Simulation summary

Zr₂CCl₂ [P-3m1], no spin by r2SCAN+rVV10 → volume 18 Å³/atom
NbOsSi [Ima2] by PBE → formation energy -0.6 eV/atom
Ca₂TiSnO₆ [R3] by r²SCAN → volume 13 Å³/atom
ScNbMoO₇ [R3] by r²SCAN → volume 21 Å³/atom
V₂O₃(OH)₂ [C2/m] by r2SCAN+rVV10 → formation energy -2.1 eV/atom
Na₂PdBr₆ [P-31m] by r2SCAN+rVV10 → volume 27 Å³/atom
hexagonal yttrium oxysulfide by PBE → volume 17 Å³/atom
SrNiO2 [Fd-3m] by r2SCAN+U → density 5.91 g/cm³, energy above competing phases 179 meV/atom
TlInSe₂ (thallium indium diselenide) [P6₃/mmc] by r2SCAN+rVV10 → density 7.44 g/cm³, energy above competing phases 17 meV/atom, cohesive energy 3.25 eV/atom; vs experiment: TlInSe2 (tetragonal, I4/mcm): density = 7.18 g/cm³ (single crystal, 293 K)
LuRuO4 [C2/c] by r²SCAN → density 8.26 g/cm³, energy above competing phases 136 meV/atom, cohesive energy 5.80 eV/atom
CoMnSi₂N₄ [Pc] by r²SCAN → density 4.51 g/cm³, energy above competing phases 25 meV/atom, cohesive energy 5.43 eV/atom
RaWO₄ [I4₁/a] by r²SCAN → electronic permittivity by r2SCAN 3.20
Sr3SbO [Pm-3m] by PBE → net magnetic moment 0.0 μB/atom
HfSnO₄ [P2/c] by an optimally tuned hybrid (PBE-based) → tuned share of exact exchange at short range 26.4 %, spread of the Wannier function that it's tuned on 0.99 Å²
Cs₂Ba₈Te₉ [R-3m] by PET-MAD, harmonic (on a structure that the potential relaxed and DFT didn't) → lowest optical phonon at Γ (negative if imaginary) by a learned potential 15 cm⁻¹, highest phonon at Γ without the LO shift by a learned potential 131 cm⁻¹, lowest phonon among the waves that double the cell (negative if imaginary) by a learned potential 7 cm⁻¹, most imaginary phonon (negative, or 0 if there is none) by a learned potential 0 cm⁻¹, top of the phonon spectrum by a learned potential 131 cm⁻¹, mean phonon frequency by a learned potential 76 cm⁻¹
K2Cu3InS4 [P42/mcm] by PBE → net magnetic moment 0.0 μB/atom